First-principles data

| Crystal | Case | Functional | Remark | Result |
|---|---|---|---|---|
| germanium (100) surface in the 2×1 reconstruction with one hydrogen atom at each end of every dimer | etch step (*Ge)2(*GeH)GeF + F2(g) → (*Ge)2GeF2 + *GeHF (F2 breaking the Ge-Ge dimer bond), 1.28 nm² cell | r2SCAN+rVV10 | - | length of the shorter of the two Ge-F bonds formed, in the product 1.74 angstrom; longer new Ge-F bond, product-state length 1.79 angstrom |
| Si0.5Ge0.5(100)-(2×1), with one H on each dimer atom | etch step (*Ge)(*Si)(*SiH)GeF + HF(g) + H2O(g) → (*Ge)(*SiH)GeF2 + *SiH + H2O(g) (HF breaking the Ge-Si back bond, with H2O as the proton's relay), at the Ge that starts bonded to F at 1.77, Si at 2.40, Si at 2.47 and Ge at 2.44 Å, whose 2.40 Å bond breaks, 1.22 nm² cell | r2SCAN+rVV10 | one random arrangement of the alloy | length of the newly formed Ge–F bond in the product 1.75 angstrom; length of the newly formed Si–H bond in the product 1.49 angstrom |